At the r2SCAN+rVV10 level, a sodium interstitial defect in rhombohedral GeTe shows a nearest-neighbour Na–Te distance, charge state +1 of 2.84 Å.

At the hybrid DFT (HSE06) level, sodium substituting for arsenic in alpha-As₂Te₃ (on the 4i site with 3 Te neighbours at a mean 2.66 Å) shows a nearest-neighbour Na–Te distance, charge state 0 of 3.15 Å, a Na off-site displacement, q = 0 of 0.66 Å, a nearest-neighbour Na–Te distance, charge state -2 of 3.07 Å and a Na off-site displacement, q = -2 of 0.80 Å.